Simulation summary

PBE predicts that tetragonal BaSiOS2 (I-42m) has a magnetization M of 0.00 μ_B/atom.
r²SCAN predicts that orthorhombic magnesium tetraboride (Imma) has a magnetization M of 0.00 μ_B/atom.
r2SCAN+U predicts that triclinic Y4CuCo3O12 (P-1) has a magnetization M of 0.10 μ_B/atom.
r²SCAN gives K2NiF4 (I4/mmm) a magnetization M of 0.00 μ_B/atom.